formula & system & method & remark & initial-state part of the Si 2p3/2 shift (relative to Si bonded to 2 H and 2 Cl in gaseous SiH2Cl2) [eV] \\
\hline
clean (111)-oriented Cu2O surface & Si atom (in ClH2Si; bonded to 2 H and Cl, and to O of the surface) of reacted SiH2Cl2 (split into ClH2Si (on Cu and O) and Cl (on Cu)), adsorption density 0.81 nm⁻² & r²SCAN ΔSCF on r²SCAN+rVV10 geometries & not checked against measurements; another termination may be more stable; the surface is metastable, as it has a lower form; includes a rearrangement of the slab; other products may be lower & 0.45 \\